According to scalar-relativistic ωB97M-V, the isolated neutral Tc–La diatomic system (lowest electronic state found, relative to the separate atoms) (remark: not checked against measurements) has an interaction energy (1.4 Å apart) of 32.81 eV, an interaction energy (1.5 Å apart) of 17.66 eV, an interaction energy (1.6 Å apart) of 8.233 eV, an interaction energy (1.8 Å apart) of -0.738 eV and an interaction energy (2 Å apart) of -3.149 eV.

At the scalar-relativistic r2SCAN level, an isolated pair of neutral He and F atoms (lowest electronic state found, relative to the separate atoms) (remark: not checked against measurements) shows an interaction energy (2 Å apart) of 0.048 eV and an interaction energy (2.2 Å apart) of 0.015 eV.

According to scalar-relativistic CCSD(T), the isolated neutral Cu–Ga diatomic system (lowest electronic state found, relative to the separate atoms) (remark: not checked against measurements) has an interaction energy (0.8 Å apart) of 268.9 eV, an interaction energy (1.1 Å apart) of 58.74 eV, an interaction energy (1.2 Å apart) of 35.59 eV, an interaction energy (1.3 Å apart) of 21.74 eV, an interaction energy (1.4 Å apart) of 12.95 eV and an interaction energy (1.5 Å apart) of 7.360 eV.

According to scalar-relativistic PBE0, the isolated neutral Te–Xe diatomic system (lowest electronic state found, relative to the separate atoms) (remark: not checked against measurements) has an interaction energy (0.35 Å apart) of 10045.8 eV, an interaction energy (0.4 Å apart) of 7048.3 eV, an interaction energy (0.45 Å apart) of 5065.0 eV, an interaction energy (0.5 Å apart) of 3741.0 eV, an interaction energy (0.6 Å apart) of 2091.7 eV and an interaction energy (0.7 Å apart) of 1252.9 eV.

At the scalar-relativistic LDA level, the isolated neutral V–Hf diatomic system (lowest electronic state found, relative to the separate atoms) (remark: not checked against measurements; lacks spin-orbit coupling, which matters here) shows an interaction energy (1.6 Å apart) of 0.294 eV, an interaction energy (1.8 Å apart) of -3.247 eV and an interaction energy (2 Å apart) of -3.920 eV.

At the scalar-relativistic r2SCAN level, the isolated neutral K–V diatomic system (lowest electronic state found, relative to the separate atoms) (remark: not checked against measurements; r2SCAN's free V atom has a configuration that isn't the lowest in CCSD(T)) shows an interaction energy (1.4 Å apart) of 15.99 eV, an interaction energy (1.5 Å apart) of 10.65 eV, an interaction energy (1.6 Å apart) of 7.086 eV, an interaction energy (1.8 Å apart) of 3.220 eV, an interaction energy (2 Å apart) of 1.505 eV and an interaction energy (2.2 Å apart) of 0.666 eV.

According to scalar-relativistic Hartree-Fock, the isolated neutral N–Cu diatomic system (lowest electronic state found, relative to the separate atoms) (remark: not checked against measurements) has an interaction energy (1.5 Å apart) of 2.493 eV.

At the scalar-relativistic PBE0 level, an isolated pair of neutral Ag and Ba atoms (lowest electronic state found, relative to the separate atoms) (remark: not checked against measurements) shows an interaction energy (2.4 Å apart) of -0.184 eV and an interaction energy (2.6 Å apart) of -0.900 eV.